With ωB97X-D3(BJ), we obtain for the gas-phase abstraction Rh(EtCp)(chd) + F → Rh(cyclo[C(CHCH3)CHCHCHCH])(chd) + HF (chd: 1,3-cyclohexadiene) a molar reaction entropy Δ_rS at T = 298 K and p = 1 bar of 35.0 J/(mol K) and a zero-point energy correction to the reaction enthalpy of -13.9 kJ mol⁻¹.